First-principles data

## glassy Te<sub>62</sub>S<sub>22</sub>Si<sub>16</sub>
r²SCAN with HSE06's shift results
remark: a learned potential made the glass; this method failed a lab check: Tauc gap, between like materials
calculated Tauc gap energy E<sub>T</sub>: 0.730 eV

## amorphous Sn38In37Ge19Al6 oxide
r²SCAN with HSE06's shift results
remark: a learned potential made the glass
calculated Tauc gap energy E<sub>T</sub>: 2.46 eV
optical constant n at 633 nm: 2.012

## glassy SiO<sub>x</sub>N<sub>y</sub> (N/(N+O) = 0.2)
r²SCAN with HSE06's shift results
remark: a learned potential made the glass
calculated Tauc gap energy E<sub>T</sub>: 5.81 eV
optical constant n at 633 nm: 1.591

## glassy Hf<sub>0.62</sub>Zr<sub>0.38</sub>O<sub>x</sub>N<sub>y</sub> (N/(N+O) = 0.08)
r²SCAN with HSE06's shift results
remark: a learned potential made the glass
calculated Tauc gap energy E<sub>T</sub>: 4.37 eV
optical constant n at 633 nm: 2.207